fluorite calcium fluoride(111), 15.7 Å thick layer | r2SCAN | theoretical minimum direct band gap: 7.869 eV; vs observed: bulk CaF2 (fluorite, Fm-3m): smallest direct gap = 11.7 eV (single crystal, Γ15-Γ1 interband transition, above exciton peak, reflection spectra)
beta-FeB (space group Pnma), (001) surface, 9.9 Å film | PW91 (remark: doubtful: it includes the strain energy of another functional's geometry) | specific surface energy: 2.79 J m-2
copper iodide (space group R3m, no. 160) | PBEsol | theoretical max. energy gap near EF: 1.215 eV | theoretical E_gap (HOMO-LUMO): 1.215 eV; vs observed: CuI (F-43m): band gap = 3.1 eV (approximate value)
InScN₂ (space group P3m1, no. 156) | MACE-MPA-0 (machine-learned potential) | V/N: 15.2 Å³/atom